formula  system  method  remark  site-to-site jump distance across the barrier [Å]  greatest start-to-end displacement of an atom of the glass matrix in the activated hop [Å]  single-hop migration barrier from the shallower site (coarser settings) [eV]  saddle-point energy of that single hop relative to its lower-energy endpoint (lower-precision settings) [eV]
SiO₂ in the amorphous state  one CH4 molecule, in the ring of 7 Si and 7 O forming one cell's limiting constriction, whose centre lies 2.26 Å from the nearest atom of the undistorted network, shortest contact 2.13 Å for H···O  r2SCAN+rVV10  a learned potential made the glass  4.0  0.2  1.03  1.68
Si₂₇C₁₈O₄₅H₅₄ supercell representing low-k OSG (SiCOH) with 2 terminal methyls per 3 Si  one Ar atom, at the bottleneck of one simulation cell, centered 1.54 Å from the nearest atom of the unperturbed glass, shortest guest–host contact Ar···H 2.60 Å  r2SCAN+rVV10  the glass is a bond-switching model  7.0  0.9  0.41  0.54